compound; symmetry; system; method; remark; result; measured
Zr5Li; P4/mmm; -; r2SCAN; without LO-TO splitting; highest phonon wavenumber at q = 0 (without LO–TO splitting) 359 cm^-1; -
ScNi4Sb; F-43m; -; LDA; -; formation energy -0.42 eV atom⁻¹; -
ordered Hf0.75Zr0.25Se2; P-3m1; 1 GPa; r2SCAN+rVV10; -; theoretical Eg^dir 1.275 eV; -
Y2SSe2; R-3m; -; r2SCAN+D3(BJ); -; formation energy -2.21 eV atom⁻¹; -
Zr4P2Se3S; Pm; -; HSE06+D3(BJ); -; volume per atom 20.6 Å3/atom; -
zirconia (ZrO2); C2/m; -; HSE06+BSE; -; "binding energy Eb of the lowest-energy direct exciton 0.969 eV; energy of the first bright exciton 5.278 eV; n(589 nm) with excitonic effects 2.085"; ZrO2 (cubic, Fm-3m): refractive index = 2.15 (single crystal, at 589 nm)
Sr2RhAuN; P4/mmm; -; HSE06; -; DOS within ~0.2 eV of EF 0.362 states/eV per atom; -
TaPt; Amm2; -; r2SCAN; -; formation energy -0.55 eV atom⁻¹; -
MgCd2HgTe4; Pm; at 2 GPa; PET-OMat-S (machine-learned potential); -; volume per atom 34.2 Å3/atom; -
Sn3PbS8; P422; -; PBEsol; -; "vt (polycrystal) 2.120 km s⁻¹; Debye temperature derived from elastic moduli 252.5 K"; -
BeCu2BrCl3; Cm; -0.8% biaxial strain in the (010) plane; PBEsol; -; "ΔE vs. the undeformed cell 0.442 meV atom⁻¹; average in-plane normal stress (+ tensile, − compressive) -0.439 GPa"; -
ScAgSe2; P3m1; cell parameters taken from ScAgS2; HSE06; -; theoretical Eg^dir 2.357 eV; -
BaSrHf3Se8; Cm; -; PBEsol; -; "polycrystalline shear modulus in the Voigt-Reuss-Hill approximation 14.62 GPa; Young's modulus E in the Hill approximation 39.51 GPa; νH 0.351; longitudinal wave speed cL in a polycrystal 3.214 km s⁻¹; vt (polycrystal) 1.541 km s⁻¹"; -
YRhTe; F-43m; -; PBEsol; -; "stiffness matrix element C44 47.83 GPa; νH 0.301; longitudinal wave speed cL in a polycrystal 4.727 km s⁻¹; vt (polycrystal) 2.524 km s⁻¹; Debye temperature derived from elastic moduli 298.1 K"; -
scandium niobate (ScNbO4); I41/amd; -; r2SCAN; -; volume per atom 13.1 Å3/atom; -
Ge3TaC; Pm-3m; -; OFR2; -; volume per atom 15.2 Å3/atom; -